{"compound": "Cd2HgS2Se", "space_group": "Imm2", "system": "P substituting for Se, 1 in 5", "method": "r²SCAN-L", "remark": "doubtful: it includes the strain energy of another functional's geometry", "substitutional energy [eV]": 1.86}
{"compound": "La2Zr2GeO9", "space_group": "C2/m", "system": "P substituting for O (site 3 of 7), 1 in 18", "method": "r²SCAN", "substitutional energy [eV]": 5.68}
{"compound": "YScPd4Sn2", "space_group": "R-3m", "system": "(11-20) surface, 11.6 Å film", "method": "r²SCAN+SOC", "average DOS within approximately ±0.2 eV of the Fermi level [states/eV per atom]": 0.468}
{"compound": "LaYAgZn (110)", "space_group": "P4mm", "system": "5.1 Å film", "method": "r²SCAN", "average DOS within approximately ±0.2 eV of the Fermi level [states/eV per atom]": 1.225}